First-principles data

AuAsTe (Cm) / HSE06+D3(BJ) / compression modulus 56 GPa
hexagonal SnZnHf4N2 (P-6m2) / SevenNet-l3i5 (machine-learned potential) / compression modulus 149 GPa
cubic CuCdLaCa (F-43m) / LDA / compression modulus 55 GPa
cubic Ga7Ag (Fm-3m) / HSE / compression modulus 59 GPa
tetragonal ZrHf2C2N (I4mm) / PET-OMAD-S (machine-learned potential) / compression modulus 234 GPa
tetragonal Cu2AgAsTe4 (I-42m) / PET-OMAD-S (machine-learned potential) / compression modulus 53 GPa
monoclinic LaBa3O4 (C2/m) / SevenNet-0 (machine-learned potential) / compression modulus 66 GPa
tetragonal ordered AlP0.4As0.6 (I-4m2) / GGA-PBEsol / compression modulus 78 GPa
tetragonal ordered MnAl0.75In0.25 (I4/mmm) / MACE-MPA-0 (machine-learned potential) (remark: doubtful: it relaxed to a cell whose proportions differ from the given one's by over 8%) / compression modulus 130 GPa
monoclinic SnAg5 (C2) / GGA-PBEsol / compression modulus 108 GPa
cubic Pd7Y (Fm-3m) / SG4 / compression modulus 171 GPa
Co4As4SeS3 (R3) / GGA-PBEsol / compression modulus 155 GPa
Nb2S3O (Pm) / rVV10 / compression modulus 51 GPa
trigonal SnCd5S5Te (P3m1) / r²SCAN / compression modulus 70 GPa
monoclinic Ga5In2P4As3 (Cm) / PET-OMAD-S (machine-learned potential) / compression modulus 67 GPa
monoclinic GaAuPtMg2 (C2/c) / PET-OMat-S (machine-learned potential) / compression modulus 86 GPa
tetragonal CuIr2Hf3 (P4/mmm) / SevenNet-l3i5 (machine-learned potential) (remark: doubtful: it relaxed to a cell whose proportions differ from the given one's by over 8%) / compression modulus 167 GPa
trigonal NiSrTeO6 (P312) / GGA-PBEsol / compression modulus 107 GPa
monoclinic NbTaHf2C4 (P2/m) / GGA-PBEsol / compression modulus 291 GPa
trigonal AlW2 (P-3m1) / GGA-PBEsol / compression modulus 244 GPa
trigonal Al2InSc3N6 (P-3m1) / r²SCAN / compression modulus 224 GPa
cubic Rh4TiHf3P4 (P-43m) / GGA-PBEsol / compression modulus 182 GPa
ZnSnBr6 (R-3) / PET-MAD-S 1.6+D3(BJ) (machine-learned potential) / compression modulus 33 GPa
hexagonal SnAlY (P-6m2) / PET-OMat-S (machine-learned potential) / compression modulus 66 GPa
hexagonal Al2PtZr6 (P-62m) / GGA-PBEsol / compression modulus 115 GPa
orthorhombic Ga2SSe2 (Imm2) / GGA-PBEsol / compression modulus 33 GPa
Ca2HgNP (P4/mmm) / PET-OMAD-S (machine-learned potential) / compression modulus 73 GPa
Ti4WPd3 (P4/mmm) / GGA-PBEsol / compression modulus 179 GPa
monoclinic CdZn2Mg2S5 (Cm) / PET-OMAD-S+D3(BJ) (machine-learned potential) / compression modulus 68 GPa
tetragonal Pb2AcLiSe4 (I4/mmm) / SevenNet-l3i5 (machine-learned potential) / compression modulus 39 GPa
cubic Co4ScMg (F-43m) / PET-OMat-S (machine-learned potential) / compression modulus 120 GPa
cubic RuVAs (F-43m) / GGA-PBEsol / compression modulus 202 GPa